## 4H-SiC, Si-site B complexed with H in an interstitial position, 4H polytype, charge 0, C3v symmetry, local vibrational mode: the 3rd highest of 3, a bend or wag of H across its bond to C, 2-fold degenerate, in a phonon gap
r²SCAN results
remark: its lab check passed, but had no case like this
harmonic vibrational frequency: 656 cm-1
harmonic frequency calculated in the 96-atom host supercell with one k-point: 647 cm-1

## SiMe3(NMe2) adsorbed on bare GaN(10-10), coverage 1.01 per nm², intact
r2SCAN+rVV10 results
remark: not checked against measurements; at best metastable, as a reacted form is lower in r2SCAN+rVV10
adsorption energy, defined as E(adsorbate/surface) − E(surface) − E(free adsorbate): -1.74 eV

## amorphous indium-zinc oxide (2:1 In:Zn), In atom (bonded to 6 O; 3.94 Å from the defect) at an O vacancy (charge +2; the missing O was bonded to 4 In; nearest metals In at 2.0 Å, In at 2.1 Å, In at 2.3 Å, In at 2.6 Å and In at 3.4 Å)
LAK on r2SCAN geometries results
remark: such values missed their lab check, which had only other elements; a learned potential made the glass
quadrupole coupling constant C_Q of ¹¹⁵In: 78 MHz

## gas-phase Mo(CO)2⁺ production via e⁻ + Mo(CO)2(NH3) → Mo(CO)2⁺ + NH3 + 2e⁻
B2GP-PLYP-D3(BJ)//ωB97X-D3(BJ) results
remark: not checked against measurements; a ground state's spin is unsure
thermodynamic threshold energy at 0 K: 8.58 eV

## the reaction Ru(EtCp)* + O* → Ru* + cyclo[C(CH2CH3)CHCH(O)CHCH]* on Ru(10-11)
harmonic transition-state theory on RPBE//rev-vdW-DF2 results
remark: the path may rise further; only an estimate, as no saddle converged
lg(k_f/s⁻¹) at 200 °C, site-normalised, unit coverages: -14.6
lg(k_f/s⁻¹) at 300 °C, site-normalised, unit coverages: -10.1
lg(k_f/s⁻¹) at 400 °C, site-normalised, unit coverages: -6.9
log10 k_b (s⁻¹ per site, unit coverages) at 300 °C: 6.2

## single-silanol-terminated (101) surface of α-cristobalite SiO2 with a hydroxyl density of 4.9 nm⁻², etch step (*O)3SiH + HF(g) + H2O(g) → (*O)2SiHF + *OH + H2O(g) (HF breaking the Si-O back bond, with H2O as the proton's relay), lateral cell size: 1.63 nm²
r2SCAN+rVV10 results
remark: so low a frequency is only rough
lower bound on the magnitude of the TS imaginary frequency: 145 cm-1

## amorphous phase of Si4O5N2, reaction Si-N + H2O → Si-OH + H-N of one molecule with one Si-N bond, at one 1.73 Å bond picked as typical, with the attacked Si bonded to 2 O and 2 N, and the leaving N to 3 Si at angles of 131° and 131° to the bond, at the transition state
r2SCAN+rVV10 results
remark: a learned potential made the glass; the attacked bond doesn't fully break; a higher saddle may lie on the way
r(Si_attacked–N_leaving): 1.89 Å
Si–O_mol distance at the attacked Si: 1.87 Å
d(O_molecule–H_transferred): 1.48 Å
distance of the transferred hydrogen atom from the leaving nitrogen atom: 1.11 Å

## gaseous methoxo(methyl)bis(methylcyclopentadienyl)zirconium (Zr(MeCp)2Me(OMe)), O atom (bonded to C and Zr), isolated-molecule calculation
r2SCAN+rVV10 results
interatomic distance between bonded O and C atoms: 1.39 Å
interatomic distance between bonded O and Zr atoms: 1.95 Å

## reaction Ti(CH3CH(CH3)O)(CH3C(CH3)O)* → Ti(CH3CH(CH3)O)* + CH3C(CH3)O* on Si-terminated C49-TiSi2(021) (axes a < c < b)
rev-vdW-DF2 results
remark: the surface itself rearranges
Ti-O bond length in the transition state (breaking bond): 2.58 Å
ν‡ (magnitude of the imaginary frequency, fixed slab): 37 cm-1
net Bader charge on the adsorbate in the activated complex: -0.16 e
ZPE difference between transition state and initial state: -0.03 eV

## protolytic equilibrium [In(C2H6O7P2)(OH)(H2O)3] ⇌ [In(C2H5O7P2)(OH)(H2O)3]⁻ + H⁺ in aqueous medium, ligand, in any protonation state: 1-hydroxyethane-1,1-diphosphonate
ωB97M-V/SMD//B3LYP-D4 with 12 explicit outer waters results
remark: this method missed its lab check; the method's mean absolute error on like measurements is 1.6 log units
−log₁₀ K_a (T = 25 °C): 2.9
ΔG°_rxn(25 °C): 16.8 kJ/mol

## adsorbate-free Rh(111) surface, ordered monolayer of the thiol C12H26S (R-SH → RS* + ½ H2, R = dodecyl), 1-molecule cell, 4.02 molecules/nm²
BEEF-vdW on rev-vdW-DF2 geometries results
remark: this kind of calculation missed its lab check; such changes were mostly too negative
Φ_coated − Φ_uncoated: -1.44 eV

## gaseous TiClI, name: chloroiodotitanium
r2SCAN-D4//ωB97X-D3(BJ) results
vertical ionization potential: 8.05 eV

## gas-phase dissociation BMe3(NCMe)⁺ → BMe3⁺ + MeCN, NCMe: acetonitrile
ωB97M-V//ωB97X-D3(BJ) results
remark: not checked against measurements
fragmentation energy at 0 K: 1.75 eV

## amorphous indium-gallium oxide (1:5 In:Ga), Ga atom (with a share of the trapped electrons; neighbours O at 1.89, 1.91 and 2.02 Å; nearest metal Ga at 2.43 Å; 3.52 Å from the defect) at interstitial H (charge -1; as a hydroxyl; nearest metals Ga at 2.5 Å, In at 2.6 Å, Ga at 2.7 Å, Ga at 3.0 Å and Ga at 3.1 Å)
r2SCAN ΔSCF results
remark: not checked against measurements; a learned potential made the glass; metals trap two of the electrons, and in HSE06 such forms are almost never as stable as charge +1; without the cell's charged background, about 0.2 eV higher per unit of positive charge
gallium 2p core-level binding energy minus its mean value in the film without defects: -0.67 eV

## organosilicate glass (SiCOH) with two methyl groups to three Si (modelled as Si27C18O45H54), reaction Si-CH3 + HBr → Si-Br + CH4 of one molecule with one Si-CH3 bond, mean over 3 typical bonds
PBE0-D3(BJ) on r2SCAN+rVV10 geometries results
remark: the same calculation in r2SCAN+rVV10 missed its lab check on reaction energies; the glass is a bond-switching model
E(reacted glass) + E(gas-phase by-product) − E(pristine glass) − E(gas-phase reactant): -0.97 eV

## bare copper (111) substrate, band of the C-H stretch of CH bonded to two C (4 modes per cell) at the reacting site after the step aniline → NHPh* + H* (aniline dissociates at a bond to H), slab model with a cell area of 0.9 nm²
r2SCAN+rVV10 results
remark: not checked against measurements; the product may have lower forms
IR intensity per cell with the field normal to the surface: 3.1 km/mol

## reaction TaOF3(g) → TaOF2(g) + F(g)
B2GP-PLYP-D3(BJ)//ωB97X-D3(BJ) results
remark: not checked against measurements
bond strength (BDE, 0 K): 6.54 eV

## bulk GaN (P63mc) in which tin occupies 2.78% of the gallium positions (impurity density 1.2×10²¹ cm⁻³), without spin-orbit coupling, periodic arrangement of neutral dopant atoms, undoped bulk r2SCAN cell dimensions
TASK on r2SCAN geometries results
remark: not checked against measurements
cell volume times rms matrix element of the dopant potential between conduction states separated by 0.61 Å⁻¹ and lying 1.21 eV from the band edge: 180 eV Å³

## first transition state in the aqueous cleavage of the Si-H bond of Si(OSiH3)(SiH3)2-H (a cluster model of silicon's native oxide) by OH⁻, 3 further explicit waters, etchant at 1 mol/L, associative path; at this point: Si-O forms and H transfer
B3LYP-D4/C-PCM results
r(Si–H_leaving): 1.479 Å
magnitude of the imaginary frequency ν‡: 362 cm-1
forming Si–O bond distance: 2.558 Å
angle between the incoming and leaving groups at the reaction center: 74 degrees

## Si(100)-(2×1), with one OH and one H on each dimer, and every OH on the same side of the row, C atom (in C2H4; bonded to 2 H and C, and to Si of the surface; one of 2 alike) of reacted C2H4 (inserted into a surface Si-Si bond), coverage 0.85 per nm²
r2SCAN on r2SCAN+rVV10 geometries results
remark: other products may be lower
ground-state QTAIM charge of C: -0.62 e
Bader charge on C in the core-hole state, including the charge of the hole: -1.34 e
Bader electrons gained by the adsorbate upon core-hole creation (overestimates the charge transfer): 0.37
highest minus lowest initial-state C 1s core-level shift (CLS) among like atoms: 0.09 eV

## InGaZnO4 [P2/m], interstitial O, Ga and Zn ordered in rows, charge -2, atom: Ga with 5 O at 1.87 to 1.98 Å, 1.9 Å from the defect
HSE06 ΔSCF on r2SCAN geometries results
remark: such values missed their lab check, which had only other elements
Ga 2p core-electron binding energy shift (ΔCEBE) relative to the pristine lattice: -1.10 eV

## tetragonal (P42/nmc) Hf0.5Zr0.5O2 with Sc on 12.5% of the cation sites and compensating vacancies on 3.12% of the O sites, clamped to the polar phase's (111) plane at -2% biaxial strain, in its own lowest orientation, one quasi-random Hf14Zr14Sc4O62 cell
GGA-PBEsol results
remark: the same calculation in r2SCAN+rVV10 missed its lab check
mean static relative permittivity at constant strain: 37.3
static ε_zz at fixed strain, z along the film normal and the fourfold axis at about 55° to z: 44.0
lowest principal static dielectric constant at constant strain: 21.9
intermediate principal clamped static permittivity ε^S: 33.6
maximum principal static dielectric constant, strain-clamped: 56.4

## OH-terminated amorphous HfO2 (6.7 OH nm⁻²), reaction MoCl5 → MoCl4* + Cl*, 1.19 nm² periodic slab model
r2SCAN+rVV10 results
remark: one patch of a glass that a learned potential made; other bonds change too
d_TS(Mo–O) of the bond formed in the reaction: 1.74 Å
d_TS(Cl–Hf) of the bond formed in the reaction: 3.58 Å
Mo–Cl separation at the saddle point for the bond that breaks: 2.70 Å
TS imaginary frequency (lower bound): 43 cm-1
zero-point vibrational energy (ZPVE) correction to the transition-state energy vs separated reactants: 0.04 eV

## alpha-Al2O3, Al-site Rh, charge 0, atom: Al with 6 O at 1.85 to 2.01 Å, 2.6 Å from the defect
HSE06 ΔSCF on r2SCAN geometries results
remark: such values missed their lab check, which had only other elements
Al 2p core-electron binding energy shift (ΔCEBE) relative to the pristine lattice: 0.21 eV

## amorphous gallium-zinc oxide (1:1 Ga:Zn), O atom (neighbours Ga at 1.79 Å (which has 3 O), Zn at 1.89 Å (4 O), Zn at 1.91 Å (5 O); 2.78 Å from the defect) at an O vacancy (charge +1; the missing O was bonded to 2 Ga and 1 Zn; nearest metals Ga at 1.7 Å, Ga at 1.9 Å, Zn at 2.6 Å, Zn at 2.8 Å and Ga at 3.3 Å)
HSE06 on r2SCAN geometries results
remark: a learned potential made the glass; it may ionize in a larger cell; this form is never the stable one in HSE06
integrated s spin density within the atom's PAW sphere: 0.005 electrons
p contribution to the atom's net spin in its projector augmented-wave (PAW) sphere: 0.045 electrons

## one Li atom on defect-free freestanding single-layer 1H-WS2, initial adsorption site, periodic layer of 81 atoms per supercell
r2SCAN+rVV10 results
remark: the spin state depends on the k-mesh
highest occupied molecular orbital (HOMO) energy with respect to the vacuum on the atom's side of the sheet: -3.56 eV
ε_LUMO relative to E_vac on the atom's side: -3.49 eV

## GaAs(100)-(2×2), ending in As dimers with one H each, band of the bend of AsH bonded to As and two Ga (the lower in wavenumber of 2 such; 4 modes per cell), 1.3 nm² cell
r2SCAN+rVV10 results
remark: not checked against measurements
IR intensity per cell with the field normal to the surface: 0.2 km/mol

## amorphous In-Ga-Zn-O (In:Ga:Zn = 3:1:2), In atom (bonded to 5 O; 3.37 Å from the defect) at interstitial H (charge -1; as H on metal; nearest metals Zn at 1.7 Å, Ga at 1.8 Å, In at 2.6 Å, Ga at 3.2 Å and Zn at 3.2 Å)
r²SCAN results
remark: such values missed their lab check, which had only other elements; a learned potential made the glass; usually not the lowest form at this charge
quadrupole coupling constant C_Q of ¹¹⁵In: 139 MHz
electric field gradient asymmetry parameter: 0.42

## H2O(ads) on clean Nb(110), non-dissociative adsorption, θ = 0.81 nm⁻²
r2SCAN+rVV10 results
remark: at best metastable, as a reacted form is lower in r2SCAN+rVV10
total Bader charge summed over the adsorbate atoms, net of nuclear charge: -0.07 e
work function change upon adsorption: -0.59 eV

## 4H-SiC:In (P63mc, [In] = 3.0×10²¹ cm⁻³, 6.25% of C sites), dopants: neutral and periodic, site: hexagonal, neighbors: 4 Si, lattice: undoped r2SCAN, site symmetry: 3m, SOC: off
HSE06 on r2SCAN geometries results
remark: not checked against measurements; another form is close in energy, and other methods may prefer it
energy of the lowest majority-spin VBM-derived level relative to the undoped VBM: -0.321 eV
spectral weight of the lowest component of the split valence band maximum in the majority-spin channel: 71 %
majority-spin VB edge shift (doped − undoped), second-lowest split level: 4.180 eV
spectral weight of the second-lowest-energy component of the split valence band maximum in the majority-spin channel: 10 %

## rearranged bare (010) surface of β-Ga2O3 after fluorine replaces 2.9 oxygen atoms per square nanometer in a ratio of 2 F to one O, reaction O(surface) + F2(g) → 2 F(surface) + 1/2 O2(g), in-plane supercell area: 1.37 nm2
HSE06//r2SCAN+rVV10 results
remark: not checked against measurements; a rebuilt layer, which a real surface needn't reach
mean ΔE_rxn from zero up to this coverage: -5.15 eV

## gaseous Fe(iPr-amd)3, iPr-amd: N,N'-diisopropylacetamidinato
ωB97M(2)//PBE0-D3(BJ) results
remark: a ground state's spin is unsure
energy of the doublet relative to the sextet: -45.3 kJ/mol
energy of the quartet relative to the sextet: 24.0 kJ/mol